{"compound": "ZnGeO3", "space_group": "Amm2", "method": "DFT (r2SCAN)", "ΔHf [eV/atom]": -1.67}
{"compound": "niobium antimonide (Nb₃Sb)", "space_group": "Pm3̄n", "method": "DFT (r2SCAN)", "ΔHf [eV/atom]": -0.36}
{"compound": "FePt3Cd2", "space_group": "P4/mmm", "method": "DFT (PBEsol)", "volume per atom [Å^3/atom]": 15.6}
{"compound": "VCo", "space_group": "Pm-3m", "system": "+3% uniaxial strain along [111]", "method": "v2-sregTM", "net spin moment [μ_B/atom]": 0.96}
{"compound": "NpCuSbO", "space_group": "P4/nmm", "system": "+1.8% shear strain between [110] and [001]", "method": "DFT (r2SCAN)", "electronic DOS in a window of about ±0.2 eV centered on the Fermi energy [states/eV per atom]": 0.742, "spin polarization P close to the Fermi level [%]": 74.34, "largest local spin magnetic moment μ_spin [Bohr magnetons]": 3.468}
{"compound": "H3 Li1 O2", "space_group": "C2/m", "system": "+1.5% biaxial strain in (001), no Poisson relaxation", "method": "HSE06+D3", "me* [m_e]": 0.56}
{"compound": "intermetallic LaZr₂Ir₂", "space_group": "I4/mmm", "method": "BEEF-vdW", "ΔHf [eV/atom]": -0.77}
{"compound": "hexagonal close-packed argon", "method": "DFT (LDA)", "volume per atom [Å^3/atom]": 29.8}